DFT results

CrSi2 in Fddd | AM05 | lowest zone-center optical phonon frequency (negative if imaginary): 185.2 cm⁻¹
K3SeO4H in P-43m | MACE-MPA-0 (machine-learned potential) | lowest zone-center optical phonon frequency (negative if imaginary): 64.66 cm⁻¹
LaCuZnGa2 in I-4m2 | vdW-DF3-opt1 | E_form: -0.50 eV per atom
ZnSnSb2 in I-42d, +1.5% biaxial strain in the (110) plane | GGA-PBEsol | strain-induced change in total energy: 3.907 meV per atom | mean in-plane stress σ_∥ (positive = tensile): 1.360 GPa
CaPdZnGe in #160 | HSE | calculated bandgap energy: 0.00 eV
Pt2CuIn in I4/mmm | PET-OMAD-S (machine-learned potential) | lowest zone-center optical phonon frequency (negative if imaginary): 94.09 cm⁻¹
KSnH in #40 | PET-OMAD-S (machine-learned potential) (remark: without LO-TO splitting) | maximum zone-center phonon frequency (no LO-TO splitting): 1439 cm⁻¹
AgTlTe in #62 | r²SCAN | elastic Debye temperature θ_D: 128.1 K
Zn5S4Se in R3m | GGA-PBEsol | elastic tensor component C13: 44.72 GPa | elastic tensor component C33: 138.3 GPa | elastic tensor component C44: 28.88 GPa | VRH Poisson's ratio: 0.308 | polycrystalline P-wave velocity: 5.181 km/s | polycrystalline transverse sound velocity: 2.731 km/s
SrSc2HfO6 in #146 | GGA-PBEsol (remark: doubtful) | harmonic average of the effective mass of holes over crystal directions: 2.330 m₀
Rh2CdCu3 in #65 | LDA | V/N: 12.9 Å3/atom
1T-zirconium disulfide | HSE06+D3(BJ) | calculated bandgap energy: 1.66 eV [experimental value: band gap 1.68 eV (C6, indirect)]
NaLiZrF6 in #149 | HSE | V/N: 13.7 Å3/atom
TiP2O6F2 in #147 | LDA | lowest zone-center optical phonon frequency (negative if imaginary): 98.14 cm⁻¹
ScRuPtSn in I-4m2 | r²SCAN | average DOS within approximately ±0.2 eV of the Fermi level: 0.251 states/eV per atom | mean magnitude of the group velocity on the Fermi surface: 7.778 10⁵ m/s | direction-averaged Drude plasma frequency: 4.968 eV | intraband plasma frequency ω_p (E ∥ ab): 2.340 eV | c-axis Drude plasma frequency: 7.942 eV | direction-averaged ρλ: 16.07 10⁻¹⁶ Ω m²
RbMgScCl6 in #149 | AM05 (remark: doubtful: it includes the strain energy of another functional's geometry) | E_form: -2.01 eV per atom
Rb2HSeI in #11 | r2SCAN+D3(BJ) | calculated lowest direct band-gap energy E_dir: 3.538 eV
Ca2AuAl7 in #115 | SCAN | V/N: 20.2 Å3/atom
TiNb5N6 in #189 | GGA-PBEsol | V/N: 10.3 Å3/atom
Hf2Rh in #164 | PBEsol+DMFT | calculated bandgap energy: 0.00 eV [experimental value: Hf2Rh (Ti2Ni type, Fd-3m): band gap 0 eV (a metal, no gap)]
Ba2HfS4 in #139, ε_biax = -1.5% in the (001) plane | r²SCAN | lowest zone-center optical phonon frequency (negative if imaginary): 62.48 cm⁻¹
TaNbSn in #107 | r²SCAN | calculated bandgap energy: 0.00 eV
PrCu2B2 in Fmmm | GGA-PBEsol | V/N: 12.1 Å3/atom
Sn2PbGe3Te6 in #1 | SevenNet-l3i5 (machine-learned potential) | bulk modulus B_0: 31 GPa
BaOsRuO6 in #149 | GGA-PBEsol (remark: doubtful) | E_form: -1.56 eV per atom
CsMgAs in #129 | r²SCAN | electron effective mass m*: 0.42 m₀
Ba2LiAuAs2 in #187, ε_biax = -2% in the (10-10) plane | r²SCAN | V/N: 26.6 Å3/atom
Li2HfI6 in #162 | r2SCAN+rVV10 | V/N: 33.8 Å3/atom
MgZrPd2 in Fm-3m | rVV10 | V/N: 17.9 Å3/atom
Ga3BP4 in #160 | GGA-PBEsol (remark: doubtful) | mean high-frequency relative permittivity: 10.72 | direction-averaged n(0): 3.274
ordered Mg0.5Cd0.5I in #194 | r²SCAN | calculated bandgap energy: 1.58 eV
TiIrRuCu in Pmmm | r2SCAN+D3(BJ) | V/N: 13.3 Å3/atom